Computed values

## silicon diphosphide (SiP2) (Pbam), free-standing 2D crystal, 3 layers
vdW-DF2 results
ionization potential: 5.24 eV

## SnSi2N4 (P21/m), (010) slab, 6.1 Å film
r2SCAN meta-GGA results
ionization potential: 6.06 eV

## GeSb2Se4 (R3m), free-standing 2D crystal, 1 layer
rev-vdW-DF2 results
remark: doubtful
ionization potential: 5.83 eV

## ordered Ga0.5Al0.5P (P3m1), (11-20) slab, 9.7 Å film
DFT (PBEsol) results
ionization potential: 5.58 eV